DFT results

r2SCAN meta-GGA gives Pd substituting for Ag in Ba3Au3Ag2 (P21/m) (1 in 8) an electronic DOS in a window of about ±0.4 eV centered on the Fermi energy of 0.423 states/eV per atom. vdW-DF2 gives NiRu<sub>3</sub>W<sub>2</sub> (P1, No. 1) an electronic DOS in a window of about ±0.4 eV centered on the Fermi energy of 1.084 states/eV per atom. DFT (PBEsol) gives Au<sub>Pd</sub> (site 2 of 3) in Lu<sub>3</sub>Pd<sub>4</sub> (R-3, No. 148) (1/16 substitution) an electronic DOS in a window of about ±0.4 eV centered on the Fermi energy of 0.492 states/eV per atom. rVV10 predicts that S<sub>8</sub>SnVW<sub>2</sub> (Imm2, No. 44) has an electronic DOS in a window of about ±0.4 eV centered on the Fermi energy of 0.268 states/eV per atom, a spin polarisation near the Fermi level of 24.75 % and a max. atomic spin moment m<sub>s</sub> of 1.003 Bohr magnetons. MVS predicts that AlC<sub>3</sub>Nb<sub>4</sub> MAX phase has an electronic DOS in a window of about ±0.4 eV centered on the Fermi energy of 0.310 states/eV per atom. MS-B86bl predicts that Ga<sub>Pd</sub> in B2 AlPd (Pm-3m, No. 221) (6.25% Ga doping) has an electronic DOS in a window of about ±0.4 eV centered on the Fermi energy of 0.297 states/eV per atom. In the lab, Mn3Ge (P63/mmc) shows an ordered moment of 2.4 μB (D0_19, for Mn, 77 K, composition Mn3.4Ge). DFT (PBEsol) gives hexagonal Mn3Ge (P63/mmc) an electronic DOS in a window of about ±0.4 eV centered on the Fermi energy of 1.227 states/eV per atom, a spin polarisation near the Fermi level of 40.04 % and a max. atomic spin moment m<sub>s</sub> of 1.459 Bohr magnetons. WC gives N<sub>4</sub>Ta<sub>3</sub>Ti<sub>5</sub> (P4mm, No. 99) an electronic DOS in a window of about ±0.4 eV centered on the Fermi energy of 0.725 states/eV per atom. r2SCAN+SOC gives In substituting for Mg (next to 8 Mg) in Mg14YSc (P4/mmm) (7.14% In) an electronic DOS in a window of about ±0.4 eV centered on the Fermi energy of 0.474 states/eV per atom. HSE06 hybrid DFT gives W<sub>Ag</sub> in φ-AgIn<sub>2</sub> (1/8 substitution) an electronic DOS in a window of about ±0.4 eV centered on the Fermi energy of 0.433 states/eV per atom. DFT (PBEsol) predicts that neutral V<sub>Nb</sub> in Mo<sub>2</sub>Nb<sub>2</sub>W<sub>3</sub> (R-3m, No. 166) (28 atoms per supercell) has an electronic DOS in a window of about ±0.4 eV centered on the Fermi energy of 0.578 states/eV per atom. SG4 gives a neutral Ca vacancy in CaRh2Ge2 (P4/nmm) (30-atom cell) an electronic DOS in a window of about ±0.4 eV centered on the Fermi energy of 0.456 states/eV per atom. DFT (PBEsol) predicts that CHf<sub>8</sub>N<sub>5</sub> (P1, No. 1) has an electronic DOS in a window of about ±0.4 eV centered on the Fermi energy of 0.462 states/eV per atom. DFT (PBEsol) gives C<sub>5</sub>Ti<sub>8</sub> (R-3m, No. 166) an electronic DOS in a window of about ±0.4 eV centered on the Fermi energy of 0.503 states/eV per atom. OFR2 predicts that neutral Y<sub>i</sub> in Pd<sub>5</sub>TeY (P4/mmm, No. 123) (28 atoms per supercell) has an electronic DOS in a window of about ±0.4 eV centered on the Fermi energy of 0.371 states/eV per atom. DFT (PBEsol) predicts that CuPdSn<sub>2</sub> (P-3m1, No. 164) has an electronic DOS in a window of about ±0.4 eV centered on the Fermi energy of 0.338 states/eV per atom.